First-principles data

Task: estimate the PBEsol result for La3Cr2N6 (I4/mmm).
Answer: ΔEf -1.17 eV/atom